r2SCAN meta-GGA run on GaSe2 in P-1, #2 finished: bulk modulus B0 = 16 GPa
r2SCAN+rVV10 run on Na2WTe4O12 in C2/c finished: bulk modulus B0 = 49 GPa